DFT results

PBEsol+DMFT predicts that Pd substituting for As in Cu3AsSe4 (space group I-42m) (1 in 4) has a long-time d-shell moment in the paramagnet (maximum over sites) of 0.094 μ_B and a largest instantaneous d-electron local moment of 0.930 μ_B.
DFT (r2SCAN) gives a (010) thin film of GdSi (t ≈ 8 Å, outermost Gd atoms replaced with Zr) a calculated electronic band gap of 0.00 eV.
DFT (PBEsol) gives the (10-10) surface of Zr3O (space group R-3c) (6.5 Å film) a workfunction of 3.09 eV.
r2SCAN+D3(BJ) predicts that a two-dimensional crystal of ordered GaSe0.5S0.5 (space group Pm, No. 6) (2 layers thick) (remark: doubtful) has a m_h* (harmonic average over directions) of 4.105 mₑ.